First-principles data

Within HISS, a chalcopyrite BCuSe2(1 1 0) slab (5.6 Å slab) is found to have a calculated bandgap energy of 2.3 eV.
a CGeSi6(11-20) slab (R3m) (3.7 Å slab) was studied in GGA-PBEsol, where its calculated bandgap energy equals 0.5 eV.
Within PBEsol+DMFT, intermetallic CoPtCu2 (P4mm) is found to have a calculated bandgap energy of 0.0 eV.
zinc hafnium oxide (ZnHfO3) (Pnma) was studied in DSH, where its calculated bandgap energy equals 5.6 eV.
Within HSE12, ordered AgGaTe0.25S0.25Se1.5 (P1) is found to have a calculated bandgap energy of 0.0 eV.
Within HISS, the (11-20) face of potassium scandium sulfide (KScS2) (R-3m) (7.6 Å slab) is found to have a calculated bandgap energy of 3.7 eV.
The (10-10) face of potassium barium antimonide (KBaSb) (P63/mmc) (10.3 Å slab) was studied in mTASK, where its calculated bandgap energy equals 1.9 eV.
CdZn2S2Se (P63mc) was studied in HSEsol, where its calculated bandgap energy equals 2.3 eV.
Within HSE, an intermetallic SrPtGa(11-20) slab (P-6m2) (4.3 Å slab) is found to have a calculated bandgap energy of 0.0 eV.
Within HSE, an intermetallic Ba2CuZn(11-20) slab (R3m) (4.5 Å slab) is found to have a calculated bandgap energy of 0.0 eV.
The (11-20) face of lithium silver carbide (LiAgC2) (P-6m2) (9.4 Å slab) was studied in HSE, where its calculated bandgap energy equals 2.7 eV.
potassium zinc arsenide (K4ZnAs2) (R-3m) was studied in HSE03, where its calculated bandgap energy equals 1.3 eV.
Within r²SCAN, SrIr2Si2 (P4/nmm) is found to have a calculated bandgap energy of 0.0 eV.
Within HSE12s, an intermetallic Ca2Ir2InSn3(0 1 0) slab (Cm) (6.5 Å slab) is found to have a calculated bandgap energy of 0.0 eV.
Ta4ReWMn2 (Pmm2) was studied in AM05, where its calculated bandgap energy equals 0.0 eV.
an intermetallic Pd3InSn2(1 0 0) slab (Cmcm) (12.2 Å slab) was studied in HISS, where its calculated bandgap energy equals 0.0 eV.
Within HISS, the (1 0 0) face of magnesium silver titanium selenide (MgAg2TiSe4) (I-4) (11.8 Å slab) is found to have a calculated bandgap energy of 2.5 eV.
Within HSE12, an AlAs2In2Sb(0 1 0) slab (Cm) (4.3 Å slab) is found to have a calculated bandgap energy of 2.4 eV.
A nanosheet of ordered Hf0.5Zr0.25Ti0.25Se2 (P2) (thickness 1 layer) was studied in rev-vdW-DF2, where its calculated bandgap energy equals 0.1 eV.
Y2CuAl3 (P3m1) was studied in HISS, where its calculated bandgap energy equals 0.0 eV.
The (11-20) surface of Hf4C2AsTe (P-6m2) (8.6 Å film) was studied in HSE12s, where its calculated bandgap energy equals 0.0 eV.
Within r²SCAN, a BCu2Se3(1 0 0) slab (Cmc21) (16.4 Å slab) is found to have a calculated bandgap energy of 0.0 eV.
Within GGA-PBEsol, the (100) surface of CuMoO4-III (P-1) (4.6 Å film) (remark: not the ground state) is found to have a calculated bandgap energy of 0.3 eV.
Within rev-vdW-DF2, a (110)-oriented slab of intermetallic YAuCuIn (approximately 10 Å thick, with Pt on the outermost Au sites) is found to have a calculated bandgap energy of 0.0 eV.
A nanosheet of AsCo2Te2 (P63/mmc) (3 layers thick) was studied in DFT-LDA, where its calculated bandgap energy equals 0.0 eV.
intermetallic Ba4Mg5Y (P4/mmm) was studied in HSE, where its calculated bandgap energy equals 0.0 eV.
Within optPBE-vdW, an intermetallic TaAu5(1 1 0) slab (C2/m) (11.1 Å slab) is found to have a calculated bandgap energy of 0.0 eV.
Within HSE, an As3GaIn3N(0 1 0) slab (Cm) (8.1 Å slab) is found to have a calculated bandgap energy of 1.4 eV.
Within r²SCAN, intermetallic Ta2Mo (C2/m) is found to have a calculated bandgap energy of 0.0 eV.
an intermetallic Pt5Al(1 0 0) slab (C2/m) (17.2 Å slab) was studied in HISS, where its calculated bandgap energy equals 0.0 eV.
Within HSE, barium strontium tin sulfide (Ba3SrSnS5) (Cm) is found to have a calculated bandgap energy of 2.3 eV.
Within HISS, an americium(II) iodide(0 0 1) slab (P21/c) (11.4 Å slab) is found to have a calculated bandgap energy of 2.9 eV.